Relaxed structures from a DFT study of Mo at the coincidence interface of Cu(111) with N-terminated wurtzite AlN(000-1)

They can include metastable forms and reference structures, such as a clean host or a free molecule. Learned potentials proposed many of the starting structures, and made any amorphous part.

A slab (Al36Cu88MoN36, net moment 5.5 μB), relaxed in r2SCAN with the first 31 atoms held:
161
Lattice="8.849 2.1896 0 -6.3207 6.5687 0 0 0 35.87" pbc="T T F"
N 1.267 1.196 14.029
N 4.219 1.945 14.029
N 7.164 2.667 14.021
N -0.851 3.387 14.015
N 2.095 4.127 14.029
N 5.051 4.865 14.015
N -2.94 5.584 14.015
N -0.003 6.316 14.021
N 2.949 7.043 14.021
Al 0.829 2.896 14.648
Al 3.787 3.656 14.648
Al -3.355 7.284 14.648
Al -4.211 4.38 14.658
Al 6.729 4.367 14.658
Al -1.257 5.089 14.658
Al 1.676 5.836 14.672
Al -0.412 8.021 14.672
Al 2.525 8.737 14.672
Cu -0.004 0.984 17.049
Cu 6.314 3.134 16.995
Cu -1.249 3.168 16.955
Cu -2.552 5.348 16.955
Cu 0.017 5.346 16.995
Cu 2.546 5.334 17.049
Cu 5.061 5.319 16.955
Cu -5.071 5.355 16.995
Cu -1.282 7.519 17.049
Cu 1.263 7.531 16.978
Cu 2.513 0.97 17.111
Cu 3.792 3.136 17.111
Cu 1.276 3.161 17.111
Mo -0.043 6.275 5.192
N 0.839 2.931 6.502
N -1.154 5.206 6.481
N 1.534 5.884 6.469
N -3.35 7.285 6.504
N -0.373 7.866 6.469
N 6.74 4.364 6.571
N 4.629 6.559 6.571
N 3.795 3.642 6.709
N 2.53 8.751 6.691
Al 1.325 1.266 6.973
Al 4.222 1.863 7.009
Al 7.116 2.676 7.024
Al -0.825 3.381 6.969
Al 2.033 4.138 7.008
Al 5.103 4.902 7.044
Al -2.965 5.604 6.969
Al 2.958 6.999 7.024
Al 0.007 6.322 7.521
N 1.26 1.202 8.974
N 4.242 1.934 8.976
N 7.148 2.638 8.981
N -0.848 3.424 8.972
N 2.104 4.155 8.975
N 5.048 4.849 9.006
N -2.92 5.581 8.972
N 2.92 7.033 8.98
N 0 6.315 9.28
Al 0.836 2.912 9.527
Al -4.212 4.378 9.523
Al 6.748 4.371 9.526
Al -3.369 7.283 9.527
Al 3.788 3.637 9.559
Al 2.528 8.749 9.558
Al 5.885 1.501 9.687
Al -1.308 5.056 9.671
Al 1.736 5.814 9.687
N 0.842 2.911 11.488
N 3.785 3.636 11.499
N 6.742 4.364 11.481
N 4.632 6.567 11.48
N -3.367 7.29 11.488
N 2.524 8.747 11.496
N 5.893 1.466 11.567
N -1.275 5.084 11.56
N 1.703 5.824 11.567
Al 1.266 1.205 12.075
Al 4.2 1.942 12.11
Al 7.17 2.679 12.106
Al -0.844 3.377 12.093
Al 2.106 4.111 12.11
Al 5.055 4.861 12.064
Al -2.962 5.588 12.093
Al -0.002 6.312 12.103
Al 2.963 7.055 12.106
Cu -0.009 2.426 19.12
Cu 5.068 2.409 19.133
Cu 7.581 2.412 19.109
Cu -3.803 4.605 19.062
Cu -1.267 4.618 19.063
Cu 1.264 4.627 19.133
Cu 3.799 4.612 19.12
Cu 6.326 4.604 19.062
Cu -5.075 6.793 19.132
Cu -2.533 6.79 19.12
Cu 0.005 6.802 19.11
Cu 2.52 6.804 19.11
Cu 2.526 2.42 19.165
Cu -2.535 3.874 21.124
Cu -1.278 1.681 21.159
Cu 1.251 1.683 21.188
Cu 3.792 1.679 21.189
Cu 6.319 1.68 21.183
Cu -0.012 3.879 21.164
Cu 2.523 3.882 21.189
Cu 5.056 3.876 21.165
Cu -3.8 6.058 21.164
Cu -1.264 6.059 21.16
Cu 1.259 6.071 21.183
Cu 3.787 6.072 21.16
Cu 2.516 8.252 21.183
Cu -0.018 0.952 23.242
Cu 2.514 0.951 23.24
Cu -1.278 3.143 23.21
Cu 3.789 3.141 23.239
Cu 6.312 3.138 23.24
Cu 1.255 3.15 23.239
Cu -5.071 5.336 23.242
Cu -2.535 5.33 23.211
Cu -0.005 5.337 23.242
Cu 2.522 5.343 23.242
Cu 5.049 5.338 23.21
Cu -1.267 7.516 23.242
Cu 1.255 7.523 23.259
Cu -0.013 2.411 25.276
Cu 2.517 2.409 25.297
Cu 5.054 2.401 25.311
Cu 7.575 2.397 25.328
Cu -3.801 4.602 25.273
Cu -1.275 4.594 25.272
Cu 1.255 4.612 25.312
Cu 3.784 4.6 25.277
Cu 6.305 4.6 25.27
Cu -5.08 6.784 25.313
Cu -2.541 6.784 25.279
Cu -0.003 6.795 25.332
Cu 2.505 6.793 25.331
Cu -1.3 1.678 27.311
Cu 1.233 1.681 27.338
Cu 3.786 1.654 27.339
Cu -2.539 3.863 27.328
Cu -0.013 3.853 27.342
Cu 2.533 3.881 27.338
Cu 5.037 3.874 27.342
Cu -1.266 6.029 27.317
Cu -3.792 6.056 27.349
Cu 3.796 6.075 27.313
Cu 6.301 1.706 27.456
Cu 1.229 6.033 27.461
Cu 2.547 8.236 27.459
Cu 2.436 0.936 29.335
Cu -0.148 1.128 29.328
Cu 3.836 3.076 29.334
Cu 1.28 3.219 29.334
Cu -3.819 4.59 29.308
Cu -1.258 4.596 29.308
Cu 6.315 4.566 29.307
Cu 2.735 5.359 29.329
Cu -1.359 7.311 29.329
Cu 1.25 7.52 29.382

A slab (Al36Cu87MoN36, net moment 1.8 μB), relaxed in r2SCAN with the first 31 atoms held:
160
Lattice="8.849 2.1896 0 -6.3207 6.5687 0 0 0 35.87" pbc="T T F"
N 1.267 1.196 14.029
N 4.219 1.945 14.029
N 7.164 2.667 14.021
N -0.851 3.387 14.015
N 2.095 4.127 14.029
N 5.051 4.865 14.015
N -2.94 5.584 14.015
N -0.003 6.316 14.021
N 2.949 7.043 14.021
Al 0.829 2.896 14.648
Al 3.787 3.656 14.648
Al -3.355 7.284 14.648
Al -4.211 4.38 14.658
Al 6.729 4.367 14.658
Al -1.257 5.089 14.658
Al 1.676 5.836 14.672
Al -0.412 8.021 14.672
Al 2.525 8.737 14.672
Cu -0.004 0.984 17.049
Cu 6.314 3.134 16.995
Cu -1.249 3.168 16.955
Cu -2.552 5.348 16.955
Cu 0.017 5.346 16.995
Cu 2.546 5.334 17.049
Cu 5.061 5.319 16.955
Cu -5.071 5.355 16.995
Cu -1.282 7.519 17.049
Cu 1.263 7.531 16.978
Cu 2.513 0.97 17.111
Cu 3.792 3.136 17.111
Cu 1.276 3.161 17.111
Mo 1.263 7.531 5.513
N 1.653 5.957 6.396
N -0.296 7.981 6.396
N 2.431 8.656 6.395
N 6.741 4.366 6.54
N -1.263 5.1 6.54
N 4.632 6.559 6.54
N 0.823 2.914 6.577
N 3.805 3.652 6.58
N -3.367 7.27 6.579
Al 1.305 1.247 6.99
Al 4.158 1.952 6.991
Al -0.873 3.403 6.967
Al 2.119 4.069 6.99
Al 5.077 4.877 6.969
Al -2.943 5.555 6.969
Al 7.119 2.842 7.249
Al -0.132 6.189 7.25
Al 3.123 6.995 7.25
N 1.236 1.179 8.952
N 4.25 1.926 8.952
N -0.847 3.395 9.015
N 2.096 4.163 8.952
N 5.057 4.858 9.015
N -2.949 5.583 9.015
N 7.167 2.646 9.067
N 0.013 6.329 9.067
N 2.929 7.051 9.067
Al 0.835 2.91 9.518
Al 3.795 3.644 9.52
Al -3.37 7.282 9.519
Al -2.118 2.212 9.59
Al -4.182 4.36 9.59
Al -1.289 5.074 9.59
Al 0.012 0.003 9.651
Al 1.689 5.811 9.651
Al -0.44 8.023 9.652
N 0.849 2.904 11.483
N 3.783 3.634 11.484
N 6.738 4.364 11.516
N -1.26 5.098 11.516
N 1.686 5.826 11.539
N 4.632 6.563 11.516
N -3.372 7.297 11.484
N -0.425 8.018 11.539
N 2.528 8.751 11.538
Al 1.274 1.213 12.098
Al 4.201 1.942 12.098
Al 7.16 2.673 12.114
Al -0.838 3.39 12.078
Al 2.106 4.112 12.098
Al 5.048 4.853 12.079
Al -2.949 5.593 12.079
Al -0.006 6.309 12.114
Al 2.956 7.044 12.114
Cu -0.01 2.426 19.12
Cu 5.068 2.408 19.133
Cu 7.58 2.411 19.11
Cu -3.805 4.604 19.06
Cu -1.266 4.618 19.06
Cu 1.264 4.627 19.134
Cu 3.799 4.611 19.12
Cu 6.325 4.603 19.059
Cu -5.076 6.792 19.133
Cu -2.533 6.789 19.12
Cu 0.005 6.802 19.111
Cu 2.518 6.804 19.111
Cu 2.526 2.419 19.166
Cu -2.535 3.875 21.114
Cu -1.278 1.68 21.159
Cu 1.249 1.683 21.188
Cu 3.792 1.678 21.188
Cu 6.319 1.679 21.186
Cu -0.013 3.881 21.166
Cu 2.523 3.884 21.189
Cu 5.058 3.876 21.165
Cu -3.802 6.057 21.164
Cu -1.263 6.06 21.16
Cu 1.259 6.071 21.187
Cu 3.785 6.074 21.159
Cu 2.515 8.253 21.186
Cu -0.02 0.951 23.248
Cu 2.515 0.951 23.236
Cu -1.282 3.143 23.201
Cu 3.788 3.143 23.235
Cu 6.312 3.137 23.244
Cu 1.253 3.15 23.237
Cu -5.073 5.336 23.245
Cu -2.532 5.327 23.201
Cu -0.004 5.339 23.246
Cu 2.521 5.346 23.248
Cu 5.05 5.341 23.201
Cu -1.265 7.516 23.248
Cu 1.254 7.524 23.266
Cu -0.036 2.412 25.271
Cu 2.516 2.408 25.291
Cu 5.051 2.398 25.31
Cu 7.565 2.388 25.344
Cu -3.792 4.614 25.265
Cu -1.267 4.578 25.267
Cu 1.258 4.609 25.313
Cu 3.795 4.616 25.269
Cu 6.289 4.599 25.265
Cu -5.081 6.787 25.311
Cu -2.532 6.764 25.27
Cu 0.008 6.791 25.347
Cu 2.503 6.804 25.346
Cu -1.389 1.639 27.307
Cu 3.778 1.598 27.302
Cu 1.189 1.715 27.302
Cu -2.539 3.864 27.312
Cu 2.584 3.901 27.302
Cu -1.188 5.973 27.309
Cu 3.807 6.172 27.307
Cu 0.041 3.845 27.359
Cu 5.002 3.83 27.357
Cu -3.813 6.108 27.358
Cu 6.266 1.635 27.516
Cu 1.309 6.038 27.516
Cu 2.502 8.301 27.513
Cu -0.283 1.996 29.323
Cu -3.645 4.795 29.349
Cu 3.564 5.035 29.322
Cu -2.048 6.751 29.325
Cu 2.049 1.006 29.372
Cu 3.969 2.698 29.372
Cu 1.542 3.512 29.372
Cu -1.177 4.356 29.351
Cu 6.056 4.624 29.35

A slab (Al36Cu87MoN36, net moment 5.4 μB), relaxed in r2SCAN with the first 31 atoms held:
160
Lattice="8.849 2.1896 0 -6.3207 6.5687 0 0 0 35.87" pbc="T T F"
N 1.267 1.196 14.029
N 4.219 1.945 14.029
N 7.164 2.667 14.021
N -0.851 3.387 14.015
N 2.095 4.127 14.029
N 5.051 4.865 14.015
N -2.94 5.584 14.015
N -0.003 6.316 14.021
N 2.949 7.043 14.021
Al 0.829 2.896 14.648
Al 3.787 3.656 14.648
Al -3.355 7.284 14.648
Al -4.211 4.38 14.658
Al 6.729 4.367 14.658
Al -1.257 5.089 14.658
Al 1.676 5.836 14.672
Al -0.412 8.021 14.672
Al 2.525 8.737 14.672
Cu -0.004 0.984 17.049
Cu 6.314 3.134 16.995
Cu -1.249 3.168 16.955
Cu -2.552 5.348 16.955
Cu 0.017 5.346 16.995
Cu 2.546 5.334 17.049
Cu 5.061 5.319 16.955
Cu -5.071 5.355 16.995
Cu -1.282 7.519 17.049
Cu 1.263 7.531 16.978
Cu 2.513 0.97 17.111
Cu 3.792 3.136 17.111
Cu 1.276 3.161 17.111
Mo -0.044 6.274 5.194
N 0.84 2.931 6.502
N -1.153 5.206 6.482
N 1.534 5.883 6.468
N -3.35 7.285 6.502
N -0.374 7.865 6.468
N 6.741 4.364 6.57
N 4.63 6.559 6.57
N 3.795 3.643 6.709
N 2.53 8.75 6.691
Al 1.325 1.265 6.972
Al 4.222 1.863 7.009
Al 7.116 2.677 7.023
Al -0.825 3.379 6.969
Al 2.033 4.137 7.009
Al 5.104 4.902 7.042
Al -2.966 5.604 6.97
Al 2.958 6.998 7.023
Al 0.008 6.324 7.522
N 1.26 1.202 8.975
N 4.242 1.934 8.976
N 7.149 2.637 8.981
N -0.848 3.424 8.972
N 2.103 4.155 8.976
N 5.048 4.85 9.005
N -2.92 5.58 8.972
N 2.92 7.033 8.981
N 0 6.315 9.281
Al 0.836 2.911 9.528
Al -4.212 4.378 9.524
Al 6.748 4.371 9.524
Al -3.369 7.282 9.528
Al 3.788 3.637 9.557
Al 2.528 8.749 9.557
Al 5.886 1.501 9.687
Al -1.308 5.056 9.671
Al 1.737 5.814 9.687
N 0.842 2.91 11.488
N 3.785 3.636 11.498
N 6.742 4.364 11.48
N 4.632 6.566 11.48
N -3.366 7.29 11.488
N 2.524 8.746 11.496
N 5.894 1.466 11.567
N -1.275 5.084 11.56
N 1.703 5.824 11.567
Al 1.266 1.205 12.075
Al 4.2 1.942 12.11
Al 7.171 2.679 12.106
Al -0.844 3.376 12.092
Al 2.106 4.111 12.11
Al 5.056 4.861 12.064
Al -2.962 5.588 12.093
Al -0.002 6.312 12.103
Al 2.963 7.055 12.106
Cu -0.01 2.426 19.12
Cu 5.068 2.408 19.133
Cu 7.581 2.411 19.11
Cu -3.805 4.604 19.06
Cu -1.266 4.618 19.06
Cu 1.264 4.627 19.134
Cu 3.799 4.611 19.121
Cu 6.325 4.602 19.059
Cu -5.076 6.792 19.133
Cu -2.533 6.788 19.12
Cu 0.005 6.801 19.111
Cu 2.518 6.804 19.111
Cu 2.526 2.419 19.166
Cu -2.535 3.874 21.114
Cu -1.278 1.68 21.159
Cu 1.249 1.683 21.188
Cu 3.792 1.678 21.188
Cu 6.319 1.679 21.186
Cu -0.013 3.881 21.166
Cu 2.523 3.884 21.189
Cu 5.058 3.876 21.164
Cu -3.802 6.057 21.163
Cu -1.263 6.06 21.16
Cu 1.259 6.071 21.187
Cu 3.785 6.073 21.159
Cu 2.515 8.252 21.186
Cu -0.02 0.95 23.248
Cu 2.515 0.951 23.236
Cu -1.282 3.142 23.201
Cu 3.788 3.143 23.235
Cu 6.312 3.136 23.244
Cu 1.253 3.15 23.237
Cu -5.073 5.336 23.245
Cu -2.532 5.326 23.201
Cu -0.004 5.339 23.246
Cu 2.521 5.346 23.248
Cu 5.05 5.341 23.2
Cu -1.265 7.516 23.248
Cu 1.254 7.524 23.266
Cu -0.036 2.412 25.27
Cu 2.516 2.408 25.291
Cu 5.051 2.397 25.31
Cu 7.564 2.388 25.344
Cu -3.792 4.614 25.265
Cu -1.267 4.578 25.266
Cu 1.258 4.609 25.312
Cu 3.795 4.616 25.269
Cu 6.289 4.598 25.264
Cu -5.081 6.787 25.31
Cu -2.532 6.764 25.27
Cu 0.008 6.79 25.347
Cu 2.503 6.804 25.346
Cu -1.389 1.639 27.307
Cu 3.778 1.598 27.302
Cu 1.189 1.715 27.302
Cu -2.539 3.864 27.312
Cu 2.584 3.901 27.301
Cu -1.188 5.973 27.309
Cu 3.807 6.171 27.307
Cu 0.042 3.844 27.359
Cu 5.002 3.83 27.356
Cu -3.813 6.108 27.357
Cu 6.266 1.635 27.516
Cu 1.309 6.038 27.517
Cu 2.502 8.301 27.513
Cu -0.282 1.994 29.323
Cu 6.056 4.624 29.349
Cu -3.644 4.796 29.349
Cu 3.563 5.035 29.323
Cu -2.047 6.752 29.325
Cu 2.05 1.006 29.372
Cu 3.969 2.698 29.371
Cu 1.541 3.511 29.372
Cu -1.177 4.355 29.35

A slab (Al36Cu88N36, net moment 5.9 μB), relaxed in r2SCAN with the first 31 atoms held:
160
Lattice="8.849 2.1896 0 -6.3207 6.5687 0 0 0 35.87" pbc="T T F"
N 1.267 1.196 14.029
N 4.219 1.945 14.029
N 7.164 2.667 14.021
N -0.851 3.387 14.015
N 2.095 4.127 14.029
N 5.051 4.865 14.015
N -2.94 5.584 14.015
N -0.003 6.316 14.021
N 2.949 7.043 14.021
Al 0.829 2.896 14.648
Al 3.787 3.656 14.648
Al -3.355 7.284 14.648
Al -4.211 4.38 14.658
Al 6.729 4.367 14.658
Al -1.257 5.089 14.658
Al 1.676 5.836 14.672
Al -0.412 8.021 14.672
Al 2.525 8.737 14.672
Cu -0.004 0.984 17.049
Cu 6.314 3.134 16.995
Cu -1.249 3.168 16.955
Cu -2.552 5.348 16.955
Cu 0.017 5.346 16.995
Cu 2.546 5.334 17.049
Cu 5.061 5.319 16.955
Cu -5.071 5.355 16.995
Cu -1.282 7.519 17.049
Cu 1.263 7.531 16.978
Cu 2.513 0.97 17.111
Cu 3.792 3.136 17.111
Cu 1.276 3.161 17.111
N 6.741 4.369 6.502
N 1.685 5.828 6.501
N -3.372 7.289 6.502
N 0.842 2.909 6.729
N 3.791 3.639 6.729
N -1.265 5.098 6.729
N 4.634 6.559 6.729
N -0.423 8.018 6.728
N 2.527 8.748 6.728
Al 1.34 1.184 7.069
Al 4.155 1.881 7.069
Al 7.143 2.743 7.066
Al -0.902 3.34 7.067
Al 2.086 4.203 7.068
Al 5.132 4.833 7.067
Al -2.97 5.664 7.067
Al 0.076 6.293 7.066
Al 2.891 6.989 7.066
N 1.259 1.207 9.017
N 4.216 1.94 9.017
N 7.163 2.66 9.015
N -0.84 3.398 9.016
N 2.106 4.12 9.017
N 5.049 4.857 9.016
N -2.949 5.582 9.016
N -0.005 6.317 9.015
N 2.952 7.049 9.015
Al 0.842 2.908 9.596
Al 3.79 3.639 9.596
Al 6.74 4.368 9.58
Al -1.264 5.098 9.592
Al 1.685 5.829 9.583
Al 4.634 6.56 9.592
Al -3.372 7.289 9.585
Al -0.423 8.018 9.594
Al 2.527 8.748 9.594
N 0.842 2.907 11.519
N 3.789 3.64 11.519
N 6.738 4.367 11.505
N -1.262 5.097 11.512
N 1.685 5.829 11.508
N 4.634 6.562 11.512
N -3.37 7.29 11.512
N -0.423 8.017 11.515
N 2.526 8.749 11.515
Al 1.264 1.203 12.104
Al 4.215 1.938 12.104
Al 7.161 2.666 12.099
Al -0.847 3.392 12.094
Al 2.103 4.128 12.104
Al 5.054 4.859 12.094
Al -2.947 5.585 12.094
Al 0 6.314 12.099
Al 2.948 7.046 12.099
Cu -0.01 2.424 19.118
Cu 5.067 2.408 19.135
Cu 7.58 2.41 19.107
Cu -3.806 4.605 19.064
Cu -1.268 4.617 19.06
Cu 1.263 4.625 19.134
Cu 3.798 4.612 19.123
Cu 6.324 4.603 19.061
Cu -5.075 6.793 19.133
Cu -2.534 6.789 19.121
Cu 0.005 6.801 19.108
Cu 2.52 6.803 19.111
Cu 2.525 2.421 19.166
Cu -2.537 3.873 21.119
Cu -1.28 1.678 21.154
Cu 1.251 1.684 21.19
Cu 3.79 1.68 21.189
Cu 6.321 1.678 21.182
Cu -0.014 3.874 21.16
Cu 2.521 3.886 21.197
Cu 5.053 3.876 21.166
Cu -3.802 6.058 21.168
Cu -1.263 6.058 21.154
Cu 1.261 6.069 21.183
Cu 3.785 6.073 21.168
Cu 2.516 8.252 21.182
Cu -0.021 0.952 23.238
Cu 2.514 0.953 23.248
Cu -1.283 3.135 23.202
Cu 1.252 3.147 23.245
Cu 3.782 3.146 23.244
Cu 6.307 3.139 23.234
Cu -2.532 5.33 23.203
Cu -0.001 5.323 23.226
Cu 5.05 5.339 23.212
Cu -1.268 7.516 23.233
Cu -5.078 5.338 23.252
Cu 2.521 5.348 23.264
Cu 1.26 7.517 23.258
Cu -0.031 2.402 25.281
Cu 2.51 2.411 25.315
Cu 5.043 2.406 25.301
Cu 7.565 2.386 25.308
Cu -3.792 4.623 25.259
Cu -1.267 4.57 25.255
Cu 1.27 4.604 25.328
Cu 3.803 4.622 25.29
Cu 6.296 4.596 25.279
Cu 0 6.742 25.283
Cu -5.105 6.794 25.313
Cu -2.527 6.782 25.276
Cu 2.49 6.804 25.393
Cu -1.36 1.618 27.311
Cu 3.785 1.649 27.337
Cu 0.041 3.826 27.337
Cu -2.525 3.88 27.317
Cu 2.624 3.914 27.331
Cu -1.238 5.952 27.306
Cu -3.838 6.151 27.299
Cu 3.847 6.192 27.322
Cu -0.026 8.082 27.299
Cu 1.197 1.714 27.356
Cu 5.059 3.851 27.39
Cu 1.31 5.99 27.642
Cu 2.477 8.287 27.608
Cu 6.537 2.569 29.331
Cu -3.416 5.086 29.34
Cu -1.593 7.082 29.339
Cu 2.304 1.078 29.355
Cu -0.322 1.996 29.373
Cu 4.046 2.892 29.442
Cu 1.521 3.547 29.366
Cu -1.032 4.467 29.357
Cu 5.992 4.886 29.438
Cu 3.468 5.201 29.361
